{"formula": "Cd₂ScPd₃", "sg": "P4/mmm, #123", "case": "on the lattice of Mg2ScPd3", "xc": "BEEF-vdW", "density of states within about 0.2 eV of the Fermi level [states/eV per atom]": 0.420}